| compound | symmetry | system | theory | local magnetic moment on the Sb atom in charge state 0, within its PAW sphere [Bohr magnetons] |
|---|---|---|---|---|
| MgZnSe₂ | P-4m2 | Sb_Mg defect, ordered alloy | r2SCAN+rVV10 | 0.30 |